Simulation summary

Crystal, Case, Theory, "Distance from the B atom to its nearest neighbour, P (charge +3) [Å]", "Distance from the B atom to its nearest neighbour, P (charge +1) [Å]", "Distance from the B atom to its nearest neighbour, P (charge 0) [Å]", "Distance from the B atom to its nearest neighbour, P (charge -1) [Å]"
zinc-blende GaP, B in an interstitial position, r2SCAN meta-GGA, 1.93, 1.86, 1.76, 1.90